Calculated properties

According to the study of a defect in HSE06 (with r²SCAN's lattice and size correction), a molybdenum dopant on a gallium site in Ga₂SiTe (space group #122) has a depth of the defect donor level from the conduction band edge (HSE06 hybrid functional) of 0.94 eV, a HSE06 defect acceptor level above the VBM of 1.10 eV and a depth of the deepest CTL from the closest band edge (HSE06 hybrid functional) of 0.52 eV. At the the study of doping limits (r²SCAN+rVV10, against HSE06's band edges) level, zinc-blende ZnSe shows an n-type doping limit below the CBM of -0.04 eV, an EF − EV at the p-type doping limit of -0.51 eV and a doping limit (lesser of n-type and p-type) of -0.51 eV. According to HSE06 with spin-orbit coupling, CsIOF₄ (space group #62) has a calculated energy gap of 6.49 eV. At the DFT-r2SCAN level, the (103) surface of Mg24Zn4Ni3SnO32 (space group I4/mmm) (remark: perhaps lowered by a distortion) shows a specific surface energy of 1.36 J/m2. According to DFT-r2SCAN, Ni₄YSi (space group #65) has a heat of formation of -0.59 eV/atom. According to DFT-r2SCAN, AlCr4S8 (space group F-43m) has a net spin moment of 0.85 μB/atom. At the r²SCAN+rVV10 level, Ga₄HgSb₄Te (112̄0) (space group #160) shows a specific surface energy of 0.57 J/m2. At the DFT-r2SCAN level, Fe3Ga2Si2 (space group I4/mmm) shows a max. atomic moment of 1.03 μB, a μ0M of 0.00 T, a magnitude of the spin polarisation of the Fermi-level density of states of 0.00 % and a min(E_non-FM) − EFM of -8 meV per magnetic atom.